{"formula": "pyrite-type tin(IV) oxide", "case": "+3.38% shear strain between [110] and [001]", "observed": "unstrained SnO2 (tetragonal, P42/mnm): band gap 3.6 eV", "xc": "AM05", "theoretical Eg^dir [eV]": 0.772}